UBr2F2 [C2/m] | r²SCAN+rVV10 | formation energy: -2.76 eV per atom
Zr2MgLa [P4mm] | DFT (r2SCAN) | formation energy: 0.05 eV per atom
CoCaSrF6 [P-31c] | r²SCAN+U | formation energy: -3.55 eV per atom
Ni9Sc2Ba [R-3m] | DFT (r2SCAN) | formation energy: -0.17 eV per atom
Lu4O4Se3 [Amm2] | DFT (r2SCAN) | formation energy: -3.02 eV per atom
LuCeO3 [Pnma] | r²SCAN+U | formation energy: -3.86 eV per atom
Sn3AuCa2 [Fmmm] | DFT (r2SCAN) | formation energy: -0.56 eV per atom
Li2NpGeSe4 [P2/m] | DFT (r2SCAN) | formation energy: -1.20 eV per atom
PdPtAgGa [P4mm] | DFT (r2SCAN) | formation energy: -0.44 eV per atom
YSiBO5 [P3121] | DFT (r2SCAN) | formation energy: -3.21 eV per atom
Cr2Cs3I9 [P63/mmc] | r²SCAN+U+rVV10 | formation energy: -1.12 eV per atom
Zn2Y2Ca [P4/mbm] | DFT (r2SCAN) | formation energy: -0.23 eV per atom
Al3ZnLa3 [C2/m] | DFT (r2SCAN) | formation energy: -0.43 eV per atom
Pd6Mn5Sb [P2/m] | DFT (r2SCAN) | formation energy: -0.48 eV per atom
Cu3CaLi4F12 [Im-3] | DFT (r2SCAN) | formation energy: -2.73 eV per atom
ZrTa5Nb6 [Immm] | DFT (r2SCAN) | formation energy: 0.04 eV per atom
TlTaSe3 [Pnma] | r²SCAN+rVV10 | formation energy: -0.76 eV per atom
CoRu4Ir4 [I4/mmm] | DFT (r2SCAN) | formation energy: 0.03 eV per atom
HfGeVO6 [P42nm] | r²SCAN+U | formation energy: -2.70 eV per atom
RuMg2La4Sr2O12 [P4/nmm] | DFT (r2SCAN) | formation energy: -3.07 eV per atom
AgTeOF3 [P42/n] | DFT (r2SCAN) | formation energy: -1.63 eV per atom
PtNi2Si [I4/mcm] | DFT (r2SCAN) | formation energy: -0.49 eV per atom
Sn5Rh6B2 [P-62m] | DFT (r2SCAN) | formation energy: -0.47 eV per atom
Sc2Ca2Si2O [I4/mmm] | DFT (r2SCAN) | formation energy: -1.49 eV per atom
RbP15 [P-1] | r²SCAN+rVV10 | formation energy: -0.13 eV per atom
Pt2Nb8Ta3 [P-1] | DFT (r2SCAN) | formation energy: -0.23 eV per atom
In2Ag3Y [C2/m] | DFT (r2SCAN) | formation energy: -0.28 eV per atom
manganese tetraphosphide (MnP4) [C2/c] | DFT (r2SCAN) | formation energy: -0.34 eV per atom
Sn5La3 [Cmcm] | DFT (r2SCAN) | formation energy: -0.79 eV per atom
InPo [P63/mmc] | r²SCAN+rVV10 | formation energy: -0.29 eV per atom
Dy(IO3)3·2H2O [P-1] | r²SCAN+rVV10 | formation energy: -1.12 eV per atom
Cu3Fe2Se6O18 [P21/c] | r²SCAN+U | formation energy: -1.03 eV per atom